Compound; Space group; System; Functional; Remark; Result
monoclinic lithium cadmium nitride Li4CdN2; C2/m; -2.4% (0001) biaxial strain; HSE06+BSE; -; median energy of the optical transitions 4.107 eV
Mg2InSbO6; R3; -1% uniaxial strain along [0001]; DFT-PBEsol; -; "median energy of the optical transitions 8.597 eV; energy relative to the unstrained cell 0.797 meV/atom; uniaxial stress, positive in tension -2.026 GPa"
cubic Fr2TeCl6; Fm-3m; +0.8% (110) biaxial strain; DFT-PBEsol; -; "median energy of the optical transitions 6.485 eV; energy relative to the unstrained cell 0.142 meV/atom; mean in-plane stress, positive in tension 0.162 GPa"
PbSe; I-43m; -; r2SCAN+rVV10; -; median energy of the optical transitions 4.589 eV
chalcopyrite MgSiAs2; I-42d; -4.5% biaxial strain in the (100) plane, other dimensions held; SCAN; -; "median energy of the optical transitions 4.813 eV; energy relative to the unstrained cell 48.51 meV/atom; mean in-plane stress, positive in tension -8.074 GPa"
trigonal RbLiGeF6; P312; +3% equibiaxial strain in (11-20), other strain components zero; HSE06+BSE; -; median energy of the optical transitions 13.64 eV
triclinic calcium niobium vanadium oxide CaNbVO6; P-1; 33% unlike-species pairs, P-1 ordering; DFT-PBEsol; doubtful: it relaxed to a cell whose proportions differ from the given one's by over 8%; "median energy of the optical transitions 6.649 eV; energy relative to the Cm order -8.067 meV/atom"
orthorhombic HfSi3C4; Amm2; atomic ordering with Amm2 symmetry; r2SCAN+rVV10; -; median energy of the optical transitions 5.932 eV
B8 baria; -; in the unit cell of RaO; HSE06+BSE; -; median energy of the optical transitions 6.442 eV
hexagonal Mg3S2Se; P6_3mc; external pressure of 2 GPa; DFT-PBEsol; -; median energy of the optical transitions 6.584 eV
wurtzite-derived Mg2PN3; -; +1.5% [001] uniaxial strain; DFT-r2SCAN; -; "median energy of the optical transitions 9.871 eV; energy relative to the unstrained cell 1.034 meV/atom; uniaxial stress, positive in tension 2.257 GPa"
SrBi2PbO6; R3; -; HSE06+BSE; -; median energy of the optical transitions 5.554 eV
monoclinic Pb3Te2Br2; C2/m; +1.5% (001) biaxial strain; DFT-PBEsol; -; "median energy of the optical transitions 2.834 eV; energy relative to the unstrained cell 2.370 meV/atom; mean in-plane stress, positive in tension 0.741 GPa"
cubic AgBC4P4; P-43m; -; DFT-r2SCAN; -; median energy of the optical transitions 4.849 eV
orthorhombic ordered KLi2Sb0.5As0.5; Pmm2; -; DFT-r2SCAN; -; median energy of the optical transitions 4.010 eV
2H-tungsten(IV) telluride; -; external pressure of 4 GPa; LAK; -; median energy of the optical transitions 3.769 eV